Calculated properties

According to PW91, tetragonal GaInP₂ (P4̄m2) (on the lattice of InGaAs2) has a lowest optical phonon at the zone centre (negative if imaginary) of 80.67 cm⁻¹.
According to PET-OMat-S (machine-learned potential), cubic Ge₃Mo (Pm3̄n) has a lowest optical phonon at the zone centre (negative if imaginary) of 82.98 cm⁻¹.